Computed values

## GeTe (R3m), polar rhombohedral structure, in biaxial tension in (0001), equal strains in the plane, free along its normal
DFT-r2SCAN results
remark: past the first instability in r2SCAN
mean in-plane Cauchy stress at a biaxial strain of 15%: 7.97 GPa
mean in-plane Cauchy stress at a biaxial strain of 16%: 8.24 GPa